Relaxed structures from a DFT study of interstitial H near the interface of HfO2 on Si(001)

They can include metastable forms and reference structures, such as a clean host or a free molecule. Learned potentials proposed many of the starting structures, and made any amorphous part.

A periodic cell (H5Hf39O90Si104, net moment 1 μB), relaxed in r2SCAN:
238
Lattice="10.8885 0 0 0 10.8885 0 -0.3885 -0.5417 31.6355" pbc="T T T"
Si 7.837 8.592 0.207
O 1.354 9.338 0.158
O 1.182 4.132 0.274
Si 0.207 10.487 0.403
Si 5.392 10.726 0.417
Si 2.4 3.06 0.539
Si 7.474 3.14 0.735
Si 5.83 4.891 0.707
Si 10.87 5.182 0.659
Si 2.413 8.202 0.681
H 7.275 7.373 0.998
Si 1.267 1.297 1.688
Si 9.394 9.521 1.739
Si 6.559 1.317 1.859
Si 9.325 3.999 1.937
Si 3.974 4.072 1.917
Si 3.965 9.485 1.854
Si 1.16 6.731 1.966
Si 6.475 6.442 2.272
Si 8.033 -0.024 3.134
Si 2.585 -0.012 3.173
Si 10.747 2.576 3.151
Si 10.649 8.122 3.208
Si 5.238 2.642 3.288
Si 2.607 5.43 3.27
Si 5.268 8.133 3.28
Si 8.116 5.356 3.421
Si 1.214 3.996 4.534
Si 1.179 9.498 4.526
Si 6.699 9.498 4.549
Si 3.902 1.288 4.633
Si 9.384 1.28 4.567
Si 6.647 3.991 4.638
Si 3.918 6.782 4.649
Si 9.426 6.783 4.692
Si 5.312 -0.069 5.933
Si 10.727 -0.065 5.934
Si 2.517 8.137 5.942
Si 8.026 2.617 5.96
Si 2.551 2.671 5.956
Si 5.291 5.394 5.96
Si 10.791 5.37 5.953
Si 8.011 8.14 5.966
Si 1.186 1.31 7.296
Si 6.66 1.277 7.331
Si 3.925 4.032 7.324
Si 9.387 4.021 7.282
Si 1.22 6.744 7.339
Si 6.651 6.768 7.304
Si 3.925 9.472 7.281
Si 9.377 9.48 7.332
Si 2.572 -0.044 8.626
Si 8.035 5.405 8.623
Si 8.012 -0.065 8.706
Si 5.296 2.661 8.671
Si 10.733 2.677 8.658
Si 2.583 5.393 8.706
Si 5.273 8.112 8.654
Si 10.729 8.102 8.682
Si 3.904 1.3 10.019
Si 9.384 1.33 10.028
Si 1.199 4.021 10.048
Si 6.679 4.062 9.985
Si 9.369 6.733 10.038
Si 1.233 9.482 9.998
Si 6.618 9.459 10.041
Si 3.958 6.756 10.053
Si -0.108 -0.026 11.35
Si 5.245 -0.055 11.39
Si 2.563 2.656 11.406
Si 8.038 2.732 11.356
Si 5.328 5.378 11.39
Si 10.74 5.391 11.415
Si 2.583 8.134 11.376
Si 7.96 8.06 11.378
Si 6.597 1.413 12.635
Si 9.37 9.477 12.593
Si 3.955 4.018 12.735
Si 1.258 6.757 12.735
Si 1.213 1.307 12.806
Si 9.383 4.045 12.806
Si 6.642 6.707 12.825
Si 3.901 9.47 12.801
Si 8.005 0.032 13.814
Si 10.707 8.137 13.967
Si 5.29 2.684 14.144
Si 2.664 5.402 14.104
Si 2.563 -0.043 14.205
Si -0.107 2.713 14.178
Si 8.016 5.354 14.222
Si 5.238 8.071 14.154
Si 6.7 9.585 15.161
Si 9.254 1.31 15.305
Si 9.486 6.758 15.421
Si 1.137 9.411 15.441
Si 1.328 4.084 15.526
Si 3.98 1.297 15.577
Si 6.612 4.012 15.621
Si 3.937 6.715 15.648
Si 8.134 8.339 16.443
Si 10.345 10.599 16.563
Si 0.355 5.861 16.723
Si 1.999 7.611 16.67
Si 5.572 -0.019 16.756
Si 7.702 2.284 16.797
Si 2.929 2.961 16.9
Si 5.159 5.2 17.113
O 9.198 9.485 17.209
O 6.66 1.096 17.343
O 7 7.649 17.341
O 4.047 4.015 17.589
O 10.597 0.44 18.022
H 8.408 2.828 17.983
O 5.015 9.891 17.971
H 2.174 8.039 18.076
O -0.003 5.423 18.237
O 2.364 2.331 18.3
O 5.743 5.765 18.539
Hf 5.975 8.018 19.028
Hf 9.229 10.255 19.305
O 7.711 9.013 19.407
Hf 0.994 1.417 19.464
O 1.675 10.314 19.545
O 3.91 7.908 19.578
Hf 3.679 10.02 19.706
O 10.578 2.862 19.789
O 8.584 6.178 19.846
O 8.092 0.928 19.883
O 4.336 1.08 19.932
O 5.976 3.037 20.029
Hf 10.119 4.883 19.977
Hf 3.943 3.19 20.193
O 10.113 8.769 20.303
Hf 6.83 4.979 20.437
O 2.484 4.58 20.482
O 5.485 9.746 20.629
O 8.506 3.803 20.657
O 6.519 7.15 20.74
O 10.488 0.401 20.786
Hf 6.255 0.913 20.774
O 2.089 1.991 21.071
O 4.817 5.085 21.051
Hf 3.34 6.641 21.135
Hf 8.383 7.872 21.162
Hf 9.213 2.036 21.383
O 0.356 5.31 21.548
Hf 0.861 9.61 21.479
O 1.525 7.677 21.578
O 2.953 10.098 21.639
O 7.615 9.95 21.883
O 7.309 1.975 22.18
O 4.05 2.91 22.237
Hf 1.671 3.839 22.283
O 4.425 7.694 22.327
O 9.146 6.384 22.414
O 6.905 4.98 22.49
O 5.247 0.503 22.645
O -0.217 2.86 22.558
Hf 3.204 0.904 22.737
Hf 5.696 9.147 22.749
O 10.189 8.773 22.848
O 3.04 5.465 22.935
Hf 0.169 6.802 22.998
Hf 5.022 4.56 23.215
O 7.419 8.004 23.231
O 1.073 -0.212 23.269
O 9.228 0.812 23.39
O 2.046 2.293 23.685
Hf 8.625 9.798 23.7
Hf 7.842 6.052 24.009
Hf 0.214 1.52 24.093
Hf 6.791 1.53 24.091
O 0.871 5.082 24.065
O 1.65 7.768 24.346
O 6.004 3.293 24.406
O 6.677 10.397 24.441
O 3.31 -0.214 24.488
O 5.731 6.029 24.507
O 9.945 6.704 24.835
O 4.97 8.625 24.752
Hf 2.623 6.029 24.953
O 3.67 4.273 25.09
O 8.554 4.473 25.209
Hf 1.664 9.621 25.26
O 0.258 2.909 25.542
O 5.132 1.382 25.584
O 8.883 9.676 25.686
O 0.742 0.45 25.802
O 8.016 1.572 25.754
Hf 10.524 4.855 25.772
O 7.657 7.099 25.831
Hf 4.793 10.319 25.882
Hf 5.677 7.285 26.086
Hf 4.39 3.037 26.409
O 3.669 6.86 26.501
O 1.42 5.699 26.557
Hf 9.42 7.826 26.559
O 0.364 8.755 26.726
Hf 7.8 3.35 26.841
O 3.066 9.534 26.782
O 5.934 4.239 26.902
O 6.235 9.238 27.04
Hf 8.037 -0.062 27.286
Hf 0.492 1.883 27.361
O 2.526 2.751 27.359
O 9.78 3.44 27.356
O 9.897 6.052 27.511
O 4.504 0.382 27.937
O 9.831 0.565 27.87
O 7.093 1.764 27.997
Hf 2.343 6.715 28.134
O 6.122 6.772 28.108
O 8.918 8.981 28.178
O 1.442 0.273 28.549
O 7.833 4.381 28.737
O 3.682 5.346 28.737
Hf -0.061 9.771 28.682
O 4.751 3.013 28.811
Hf 3.13 9.983 28.797
Hf 5.859 4.936 28.896
Hf 10.086 4.68 29.023
O 1.649 8.513 28.997
O 0.532 3.029 29.093
Hf 6.368 8.556 29.102
O 6.961 -0.376 29.161
Hf 2.503 3.668 29.176
O 1.198 5.421 29.192
O 4.385 8.496 29.234
Hf 5.651 1.216 29.277
O 7.694 7.571 30.337
O 10.234 10.247 30.527
O 4.46 0.01 30.653
O 2.771 2.442 30.735
O 5.488 4.976 30.847
H 7.316 2.257 30.894
O 9.767 5.125 30.931
H 2.665 6.982 31.153
O 6.142 9.063 31.53

A periodic cell (H5Hf39O90Si104, charge -1), relaxed in r2SCAN:
238
Lattice="10.8885 0 0 0 10.8885 0 -0.3885 -0.5417 31.6355" pbc="T T T"
O 1.152 4.215 0.185
O 1.34 9.375 0.151
Si 0.173 10.507 0.413
Si 5.395 10.664 0.416
Si 2.358 3.131 0.541
Si 10.841 5.26 0.634
Si 7.654 8.421 0.585
Si 7.428 3.187 0.738
Si 5.832 4.991 0.74
Si 2.392 8.238 0.703
Si 1.23 1.353 1.681
Si 6.54 1.324 1.826
Si 9.362 9.534 1.765
Si 3.954 4.138 1.917
Si 9.303 4.054 1.903
Si 3.945 9.505 1.881
Si 1.132 6.775 1.982
Si 6.677 6.788 1.965
Si 8.022 0.026 3.143
Si 10.717 2.634 3.14
Si 2.568 0.048 3.161
Si 10.637 8.168 3.237
Si 5.205 2.661 3.252
Si 2.586 5.473 3.279
Si 8.067 5.475 3.318
Si 5.269 8.141 3.262
Si 1.193 4.036 4.536
Si 6.673 9.537 4.544
Si 1.177 9.552 4.532
Si 3.881 1.335 4.638
Si 9.368 1.342 4.574
Si 6.624 4.061 4.571
Si 3.905 6.818 4.66
Si 9.389 6.818 4.686
Si 5.292 -0.017 5.93
Si 10.708 -0.008 5.936
Si 8.011 2.703 5.927
Si 10.768 5.417 5.944
Si 2.528 8.189 5.944
Si 2.533 2.71 5.958
Si 5.272 5.429 5.959
Si 7.995 8.183 5.961
Si 1.175 1.348 7.305
Si 6.648 1.343 7.306
Si 3.91 4.067 7.324
Si 9.376 4.069 7.284
Si 1.212 6.791 7.324
Si 6.639 6.808 7.303
Si 3.923 9.519 7.293
Si 9.364 9.523 7.327
Si 2.565 -0.005 8.63
Si 8.027 5.45 8.624
Si 8.002 -0.008 8.684
Si 5.281 2.697 8.666
Si 10.717 2.715 8.657
Si 2.571 5.438 8.694
Si 5.263 8.145 8.654
Si 10.717 8.143 8.672
Si 3.897 1.335 10.025
Si 9.372 1.365 10.031
Si 1.189 4.062 10.045
Si 6.669 4.098 9.984
Si 9.366 6.772 10.042
Si 1.224 9.515 10.001
Si 6.613 9.504 10.033
Si 3.947 6.789 10.056
Si -0.121 0.005 11.342
Si 5.236 -0.02 11.385
Si 2.554 2.69 11.399
Si 8.027 2.765 11.351
Si 5.319 5.41 11.384
Si 10.737 5.428 11.412
Si 7.959 8.102 11.366
Si 2.574 8.161 11.374
Si 6.589 1.443 12.634
Si 9.368 9.506 12.596
Si 3.955 4.038 12.733
Si 1.266 6.774 12.743
Si 1.206 1.336 12.799
Si 9.382 4.072 12.8
Si 6.642 6.739 12.813
Si 3.896 9.498 12.799
Si 8.002 0.062 13.797
Si 10.704 8.155 13.946
Si 5.28 2.699 14.135
Si 2.672 5.418 14.097
Si 5.235 8.091 14.142
Si 2.554 -0.016 14.192
Si -0.108 2.739 14.173
Si 8.013 5.382 14.205
Si 6.697 9.612 15.146
Si 9.247 1.333 15.299
Si 9.494 6.777 15.406
Si 1.127 9.43 15.421
Si 1.337 4.105 15.529
Si 3.976 1.308 15.58
Si 6.608 4.028 15.605
Si 3.944 6.726 15.645
Si 8.137 8.357 16.406
Si 10.341 -0.275 16.535
Si 2.002 7.633 16.643
Si 5.576 -0.008 16.746
Si 0.363 5.886 16.705
Si 7.691 2.298 16.778
Si 2.939 2.979 16.899
Si 5.17 5.207 17.101
O 9.194 9.501 17.206
O 7.024 7.662 17.337
O 6.65 1.115 17.351
O 4.064 4.022 17.621
O 10.614 0.435 18.016
H 8.392 2.847 17.968
H 2.194 8.081 18.044
O 5.037 9.892 17.982
O -0.003 5.437 18.227
O 2.394 2.352 18.328
O 5.773 5.764 18.537
Hf 5.997 8.008 19.006
Hf 9.244 10.234 19.286
Hf 1.004 1.398 19.44
O 7.726 8.997 19.427
O 3.928 7.894 19.589
O 1.689 10.301 19.55
Hf 3.695 9.998 19.692
O 10.593 2.847 19.791
O 8.097 0.895 19.889
O 4.328 1.068 19.949
O 8.596 6.168 19.864
O 5.973 3.019 20.035
Hf 10.134 4.871 19.951
Hf 3.933 3.177 20.142
O 10.123 8.756 20.311
Hf 6.833 4.974 20.418
O 2.485 4.57 20.482
O 8.508 3.785 20.627
O 5.493 9.748 20.644
O 6.525 7.144 20.745
O 10.499 0.387 20.782
Hf 6.254 0.92 20.765
O 4.822 5.076 21.039
O 2.085 1.973 21.069
Hf 3.353 6.628 21.13
Hf 8.389 7.855 21.167
Hf 9.223 2.027 21.358
O 0.353 5.281 21.548
Hf 0.871 9.592 21.471
O 1.529 7.654 21.584
O 2.963 10.079 21.637
O 7.624 9.908 21.917
O 7.331 1.958 22.178
O 4.043 2.901 22.215
Hf 1.681 3.81 22.27
O 4.429 7.675 22.343
O 9.151 6.361 22.433
O 6.908 4.96 22.484
O -0.215 2.828 22.563
O 5.268 0.502 22.654
Hf 3.221 0.89 22.717
Hf 5.708 9.123 22.748
O 3.049 5.441 22.935
O 10.195 8.745 22.867
Hf 0.175 6.771 22.998
Hf 5.027 4.528 23.196
O 1.081 -0.248 23.272
O 7.418 7.965 23.259
O 9.221 0.773 23.427
O 2.058 2.258 23.682
Hf 8.631 9.755 23.724
Hf 7.843 6.013 24.014
Hf 0.222 1.484 24.079
Hf 6.804 1.491 24.081
O 0.882 5.049 24.068
O 5.998 3.245 24.384
O 1.662 7.732 24.354
O 3.332 -0.26 24.479
O 5.735 5.984 24.525
O 6.669 10.361 24.46
O 4.996 8.572 24.782
Hf 2.637 5.995 24.949
O 9.955 6.66 24.853
O 3.672 4.234 25.088
O 8.56 4.423 25.221
Hf 1.679 9.588 25.253
O 0.266 2.865 25.54
O 5.139 1.342 25.593
O 8.856 9.613 25.727
O 0.745 0.408 25.797
O 7.999 1.517 25.785
Hf 10.535 4.81 25.768
O 7.668 7.039 25.856
Hf 4.803 10.276 25.887
Hf 5.694 7.237 26.111
Hf 4.389 2.992 26.398
O 3.687 6.817 26.512
O 1.43 5.667 26.556
Hf 9.432 7.775 26.577
O 0.36 8.72 26.727
O 3.07 9.502 26.784
Hf 7.814 3.293 26.853
O 5.947 4.178 26.899
O 6.227 9.179 27.097
Hf 8.031 -0.123 27.319
O 2.529 2.688 27.35
Hf 0.499 1.825 27.35
O 9.791 3.381 27.36
O 9.913 5.988 27.53
O 4.526 0.33 27.949
O 9.838 0.492 27.87
O 7.118 1.708 28.042
Hf 2.36 6.673 28.131
O 6.197 6.723 28.171
O 8.92 8.876 28.244
O 1.452 0.224 28.555
O 3.697 5.289 28.706
Hf -0.054 9.72 28.71
O 4.746 2.948 28.807
O 7.846 4.336 28.757
Hf 3.137 9.953 28.804
Hf 5.856 4.86 28.895
Hf 10.132 4.612 29.021
O 1.661 8.468 28.997
O 0.547 2.966 29.087
O 6.966 -0.448 29.195
Hf 2.521 3.614 29.169
O 1.218 5.363 29.186
O 4.388 8.422 29.192
Hf 6.342 8.499 29.161
Hf 5.664 1.17 29.307
O 10.21 10.243 30.521
O 4.459 -0.09 30.62
H 8.327 6.622 30.581
O 7.654 7.33 30.638
O 2.762 2.437 30.752
O 5.453 4.937 30.817
H 7.229 2.314 30.876
O 9.728 5.258 30.889
H 2.642 7.011 31.174
O 6.127 8.937 31.491

A periodic cell (H5Hf39O90Si104, charge +1), relaxed in HSE06:
238
Lattice="10.8885 0 0 0 10.8885 0 -0.3885 -0.5417 31.6355" pbc="T T T"
O 1.146 4.187 0.23
O 1.372 9.379 0.192
Si 0.192 10.496 0.405
Si 5.451 10.68 0.441
Si 2.363 3.115 0.544
Si 10.848 5.251 0.632
Si 7.685 8.417 0.591
Si 5.851 4.982 0.747
Si 2.422 8.236 0.713
Si 7.46 3.186 0.773
Si 1.238 1.342 1.69
Si 9.39 9.53 1.783
Si 6.577 1.327 1.87
Si 3.967 4.121 1.92
Si 9.319 4.058 1.931
Si 3.975 9.508 1.887
Si 1.152 6.766 1.978
Si 6.692 6.782 1.977
Si 2.582 0.036 3.168
Si 8.041 0.009 3.173
Si 10.738 2.63 3.156
Si 10.664 8.156 3.248
Si 5.22 2.66 3.271
Si 2.598 5.457 3.282
Si 8.078 5.471 3.338
Si 5.291 8.143 3.277
Si 1.209 4.028 4.544
Si 1.196 9.542 4.533
Si 3.89 1.328 4.637
Si 9.384 1.336 4.576
Si 6.634 4.058 4.579
Si 3.917 6.811 4.647
Si 6.689 9.527 4.563
Si 9.403 6.814 4.689
Si 5.304 -0.029 5.935
Si 10.728 -0.025 5.936
Si 8.012 2.7 5.927
Si 10.779 5.404 5.949
Si 2.535 8.181 5.941
Si 2.541 2.704 5.963
Si 5.282 5.416 5.96
Si 8.005 8.175 5.973
Si 1.184 1.339 7.303
Si 6.654 1.336 7.305
Si 3.917 4.059 7.324
Si 9.381 4.059 7.281
Si 1.219 6.782 7.322
Si 6.646 6.795 7.3
Si 3.928 9.509 7.288
Si 9.375 9.515 7.327
Si 2.566 -0.019 8.629
Si 8.026 5.432 8.623
Si 8.005 -0.022 8.684
Si 5.288 2.69 8.668
Si 10.723 2.704 8.654
Si 2.572 5.423 8.695
Si 5.268 8.137 8.651
Si 10.725 8.134 8.673
Si 3.9 1.323 10.015
Si 9.376 1.354 10.02
Si 1.191 4.046 10.037
Si 6.672 4.084 9.981
Si 3.949 6.779 10.045
Si 9.366 6.758 10.028
Si 1.227 9.504 9.994
Si 6.615 9.491 10.023
Si -0.12 -0.008 11.339
Si 8.029 2.75 11.348
Si 5.237 -0.039 11.381
Si 2.551 2.675 11.393
Si 5.316 5.396 11.379
Si 10.732 5.408 11.405
Si 7.953 8.087 11.36
Si 2.573 8.15 11.368
Si 6.591 1.425 12.623
Si 9.362 9.491 12.58
Si 3.946 4.028 12.719
Si 1.252 6.766 12.723
Si 1.204 1.321 12.792
Si 9.377 4.056 12.793
Si 6.635 6.726 12.804
Si 3.892 9.482 12.789
Si 7.994 0.038 13.8
Si 10.695 8.142 13.947
Si 5.277 2.689 14.125
Si 2.655 5.405 14.088
Si 5.226 8.075 14.136
Si 2.55 -0.035 14.188
Si -0.116 2.72 14.165
Si 8.004 5.365 14.199
Si 6.687 9.586 15.143
Si 9.248 1.31 15.29
Si 9.477 6.762 15.399
Si 1.125 9.408 15.416
Si 1.323 4.085 15.51
Si 3.971 1.297 15.557
Si 6.601 4.015 15.593
Si 3.931 6.71 15.627
Si 8.12 8.337 16.42
Si 10.331 10.588 16.546
Si 1.99 7.605 16.638
Si 5.559 -0.023 16.741
Si 0.343 5.858 16.702
Si 7.686 2.28 16.764
Si 2.924 2.956 16.887
Si 5.153 5.192 17.095
O 9.183 9.478 17.193
O 6.642 1.099 17.309
O 6.99 7.657 17.327
O 4.043 4.008 17.567
O 10.596 0.408 18.012
H 8.384 2.819 17.956
H 2.182 8.038 18.04
O 5.01 9.894 17.966
O -0.022 5.407 18.21
O 2.371 2.316 18.289
O 5.748 5.744 18.521
Hf 5.985 7.987 19.027
Hf 9.233 10.213 19.295
Hf 1 1.378 19.443
O 7.726 8.962 19.42
O 1.68 10.283 19.536
O 3.916 7.88 19.575
Hf 3.684 9.983 19.7
O 10.58 2.82 19.785
O 8.086 0.868 19.894
Hf 10.119 4.839 19.948
O 8.585 6.132 19.86
O 4.324 1.047 19.962
O 5.967 2.993 20.045
Hf 3.935 3.156 20.186
O 10.115 8.734 20.303
Hf 6.83 4.942 20.44
O 2.484 4.549 20.487
O 8.505 3.757 20.633
O 5.491 9.718 20.627
O 6.522 7.109 20.742
O 10.494 0.364 20.771
Hf 6.245 0.889 20.778
O 4.816 5.046 21.046
O 2.086 1.961 21.058
Hf 3.338 6.602 21.127
Hf 8.388 7.827 21.166
Hf 9.213 1.997 21.362
O 0.341 5.252 21.539
Hf 0.855 9.561 21.463
O 1.515 7.627 21.576
O 2.941 10.058 21.627
O 7.615 9.868 21.91
O 7.322 1.922 22.191
O 4.036 2.873 22.229
Hf 1.664 3.788 22.272
O 4.417 7.653 22.328
O 9.138 6.331 22.426
O 6.898 4.917 22.496
O -0.221 2.797 22.557
O 5.254 0.461 22.652
Hf 3.208 0.857 22.717
Hf 5.704 9.085 22.744
O 10.179 8.712 22.847
O 3.038 5.428 22.925
Hf 0.158 6.745 22.989
Hf 5.01 4.512 23.203
O 1.072 -0.284 23.272
O 7.416 7.936 23.255
O 9.227 0.738 23.414
O 2.044 2.226 23.669
Hf 8.619 9.728 23.717
Hf 7.836 5.986 24.015
Hf 0.213 1.454 24.073
Hf 6.775 1.465 24.09
O 0.872 5.027 24.058
O 1.635 7.708 24.347
O 5.941 3.21 24.414
O 6.667 10.334 24.449
O 3.323 -0.298 24.473
O 5.737 5.954 24.524
O 9.938 6.625 24.845
O 5 8.536 24.774
Hf 2.615 5.979 24.935
O 3.654 4.227 25.059
O 8.55 4.392 25.224
Hf 1.667 9.566 25.233
O 0.254 2.832 25.535
O 5.13 1.295 25.592
O 8.853 9.58 25.719
O 0.747 0.383 25.789
O 7.983 1.493 25.778
Hf 10.522 4.775 25.757
O 7.659 7.005 25.859
Hf 4.804 10.234 25.872
Hf 5.686 7.199 26.111
Hf 4.396 2.979 26.341
O 1.417 5.63 26.541
O 3.671 6.784 26.505
Hf 9.424 7.743 26.565
O 0.349 8.699 26.728
O 3.07 9.46 26.767
Hf 7.814 3.269 26.861
O 5.938 4.144 26.91
O 6.217 9.137 27.091
Hf 8.043 -0.14 27.307
Hf 0.509 1.798 27.34
O 2.545 2.663 27.333
O 9.793 3.357 27.359
O 9.917 5.956 27.525
O 4.528 0.288 27.942
O 9.849 0.461 27.861
O 7.137 1.685 28.044
Hf 2.33 6.616 28.109
O 6.172 6.696 28.179
O 8.918 8.847 28.234
O 1.454 0.186 28.549
O 3.689 5.26 28.708
Hf -0.053 9.687 28.686
O 4.748 2.92 28.834
O 7.84 4.314 28.755
Hf 3.129 9.905 28.751
Hf 5.842 4.827 28.896
Hf 10.131 4.58 29.011
O 1.671 8.42 28.977
O 0.555 2.936 29.074
Hf 6.368 8.486 29.136
O 6.982 -0.472 29.175
Hf 2.531 3.576 29.154
O 1.216 5.317 29.187
Hf 5.663 1.135 29.279
O 4.433 8.469 29.265
O 10.226 10.199 30.521
H 8.338 6.605 30.6
O 4.541 -0.03 30.686
O 7.678 7.322 30.662
O 2.752 2.426 30.765
O 5.463 4.91 30.832
H 7.285 2.316 30.928
O 9.734 5.232 30.896
H 2.667 7.011 31.188
O 6.178 8.953 31.559

A periodic cell (H5Hf39O90Si104, net moment 1 μB), relaxed in HSE06:
238
Lattice="10.8885 0 0 0 10.8885 0 -0.3885 -0.5417 31.6355" pbc="T T T"
O 1.357 9.36 0.206
O 1.191 4.121 0.333
Si 7.665 8.408 0.381
Si 0.19 10.492 0.417
Si 5.357 10.695 0.439
Si 2.435 3.075 0.543
Si 7.371 3.084 0.539
Si 5.889 5.029 0.719
Si 10.871 5.165 0.676
Si 2.404 8.216 0.719
Si 1.266 1.322 1.696
Si 9.356 9.486 1.702
Si 6.589 1.305 1.841
Si 4.032 4.102 1.908
Si 6.746 6.827 1.912
Si 3.941 9.493 1.907
Si 9.335 4.066 2.042
Si 1.155 6.73 1.988
Si 8.056 -0.022 3.129
Si 2.57 0.015 3.193
Si 10.762 2.602 3.178
Si 5.307 8.128 3.245
Si 10.646 8.147 3.208
Si 5.267 2.649 3.262
Si 2.632 5.433 3.266
Si 8.048 5.494 3.344
Si 1.236 4.022 4.545
Si 1.176 9.518 4.528
Si 6.696 9.518 4.539
Si 3.912 1.32 4.621
Si 9.385 1.302 4.564
Si 6.64 4.054 4.588
Si 3.939 6.8 4.631
Si 9.412 6.817 4.681
Si 5.316 -0.039 5.921
Si 10.723 -0.045 5.938
Si 8.028 2.688 5.915
Si 10.788 5.399 5.935
Si 2.539 8.164 5.922
Si 2.563 2.691 5.959
Si 5.286 5.409 5.964
Si 8.008 8.175 5.963
Si 1.191 1.328 7.29
Si 6.662 1.33 7.294
Si 3.922 4.053 7.327
Si 9.393 4.051 7.269
Si 1.226 6.774 7.314
Si 6.652 6.792 7.293
Si 3.932 9.5 7.27
Si 9.372 9.506 7.331
Si 2.572 -0.027 8.618
Si 10.734 2.698 8.644
Si 8.034 5.425 8.612
Si 5.271 8.133 8.641
Si 8.006 -0.025 8.682
Si 5.296 2.683 8.663
Si 2.574 5.418 8.693
Si 10.73 8.126 8.667
Si 3.903 1.318 10.006
Si 9.381 1.353 10.013
Si 1.193 4.043 10.034
Si 6.677 4.083 9.974
Si 3.951 6.778 10.038
Si 9.369 6.753 10.022
Si 1.23 9.502 9.987
Si 6.613 9.489 10.019
Si -0.117 -0.009 11.333
Si 8.033 2.75 11.341
Si 5.238 -0.039 11.378
Si 2.555 2.671 11.387
Si 5.32 5.396 11.372
Si 10.732 5.406 11.402
Si 7.956 8.085 11.353
Si 2.575 8.151 11.362
Si 6.593 1.427 12.617
Si 9.363 9.492 12.576
Si 3.947 4.03 12.712
Si 1.251 6.77 12.717
Si 1.205 1.322 12.787
Si 9.375 4.058 12.791
Si 6.636 6.729 12.799
Si 3.891 9.484 12.786
Si 7.995 0.04 13.797
Si 10.696 8.147 13.947
Si 5.28 2.695 14.119
Si 2.653 5.41 14.078
Si 5.228 8.081 14.132
Si 2.549 -0.033 14.186
Si -0.117 2.723 14.158
Si 8.004 5.371 14.197
Si 6.685 9.594 15.143
Si 9.249 1.314 15.287
Si 9.473 6.771 15.401
Si 1.121 9.416 15.42
Si 3.969 1.306 15.548
Si 1.317 4.094 15.499
Si 6.597 4.026 15.591
Si 3.927 6.715 15.616
Si 8.116 8.348 16.427
Si 1.989 7.609 16.635
Si 10.327 10.596 16.557
Si 5.554 -0.011 16.738
Si 0.337 5.863 16.704
Si 7.687 2.293 16.758
Si 2.912 2.963 16.872
Si 5.142 5.204 17.092
O 9.179 9.487 17.194
O 6.642 1.112 17.295
O 6.98 7.665 17.322
O 4.029 4.019 17.539
H 8.386 2.831 17.949
O 10.586 0.42 18.017
H 2.193 8.034 18.037
O 5.003 9.912 17.959
O -0.03 5.417 18.209
O 2.333 2.318 18.252
O 5.723 5.763 18.516
Hf 5.976 8.007 19.031
Hf 9.222 10.242 19.31
O 7.718 8.983 19.407
Hf 0.996 1.41 19.455
O 1.679 10.313 19.542
O 3.912 7.914 19.579
Hf 3.685 10.022 19.715
O 10.571 2.847 19.782
O 8.078 0.904 19.894
O 4.332 1.084 19.943
O 8.58 6.152 19.861
Hf 10.115 4.865 19.965
O 5.972 3.027 20.061
Hf 3.941 3.189 20.234
O 10.107 8.764 20.314
O 2.486 4.583 20.493
Hf 6.833 4.964 20.467
O 5.495 9.751 20.628
O 8.509 3.785 20.661
O 6.518 7.128 20.734
O 10.487 0.392 20.772
Hf 6.243 0.915 20.791
O 2.089 1.998 21.059
O 4.816 5.076 21.067
Hf 3.343 6.642 21.148
Hf 8.376 7.862 21.175
Hf 9.21 2.018 21.384
O 0.342 5.296 21.544
Hf 0.856 9.598 21.479
O 1.522 7.665 21.582
O 2.947 10.091 21.635
O 7.632 9.9 21.889
O 7.316 1.942 22.207
O 4.032 2.906 22.253
Hf 1.659 3.835 22.289
O 4.427 7.695 22.334
O 9.141 6.377 22.429
O 6.901 4.948 22.514
O -0.223 2.841 22.555
O 5.232 0.488 22.656
Hf 3.183 0.882 22.755
Hf 5.705 9.14 22.767
O 3.033 5.467 22.938
O 10.201 8.761 22.861
Hf 0.162 6.791 23.005
Hf 5.007 4.557 23.236
O 7.418 7.979 23.244
O 1.09 -0.207 23.254
O 9.243 0.779 23.399
O 2.034 2.287 23.681
Hf 8.625 9.774 23.721
Hf 7.844 6.028 24.028
Hf 0.209 1.506 24.091
Hf 6.77 1.499 24.117
O 0.867 5.071 24.069
O 5.923 3.242 24.421
O 1.634 7.759 24.354
O 6.694 10.371 24.412
O 3.299 -0.222 24.516
O 5.744 6.014 24.52
O 4.979 8.621 24.772
O 9.937 6.676 24.85
Hf 2.612 6.024 24.96
O 3.667 4.287 25.093
O 8.553 4.439 25.234
Hf 1.655 9.602 25.282
O 0.242 2.883 25.546
O 5.153 1.329 25.642
O 8.862 9.635 25.715
O 0.722 0.426 25.794
O 7.989 1.535 25.778
Hf 10.525 4.832 25.781
O 7.66 7.071 25.843
Hf 4.756 10.284 25.937
Hf 5.687 7.277 26.102
Hf 4.41 3.024 26.389
O 3.673 6.852 26.494
O 1.419 5.7 26.561
Hf 9.414 7.794 26.581
O 0.343 8.742 26.742
O 3.036 9.501 26.803
Hf 7.824 3.303 26.878
O 5.971 4.205 26.893
O 6.228 9.212 27.065
Hf 8.02 -0.118 27.327
O 2.516 2.72 27.323
Hf 0.497 1.847 27.362
O 9.801 3.418 27.375
O 9.902 6.016 27.524
O 9.828 0.523 27.876
O 4.472 0.318 27.977
O 7.114 1.714 28.047
Hf 2.367 6.703 28.134
O 6.141 6.743 28.116
O 8.908 8.932 28.22
O 1.441 0.237 28.554
O 4.73 2.972 28.715
O 3.697 5.311 28.694
Hf -0.06 9.746 28.693
O 7.835 4.334 28.757
Hf 5.867 4.899 28.875
Hf 3.127 9.949 28.854
Hf 10.126 4.65 29.034
O 1.636 8.479 29.016
O 0.558 3.001 29.092
Hf 2.533 3.636 29.137
O 6.926 -0.435 29.204
O 1.228 5.389 29.188
O 4.36 8.414 29.212
Hf 6.347 8.491 29.181
Hf 5.649 1.188 29.298
O 7.513 7.396 30.493
O 10.247 10.249 30.539
O 4.393 -0.092 30.658
O 2.78 2.455 30.737
O 5.403 4.918 30.809
O 9.792 5.093 30.942
H 5.794 2.211 31.123
H 8.011 2.34 31.105
H 2.667 7.004 31.198
O 6.081 9.003 31.596
